Computed values

[r²SCAN] Al3YN4 [#8], Ru_Al center, an ordered alloy, on the 2a site with 4 N neighbours at a mean 1.95 Å: distance from the Ru atom to its nearest neighbour, N (charge +3) = 1.85 Å, displacement of the Ru atom from the lattice site (charge +3) = 0.15 Å, distance from the Ru atom to its nearest neighbour, N (charge +2) = 1.91 Å, displacement of the Ru atom from the lattice site (charge +2) = 0.20 Å, distance from the Ru atom to its nearest neighbour, N (charge +1) = 1.95 Å, displacement of the Ru atom from the lattice site (charge +1) = 0.17 Å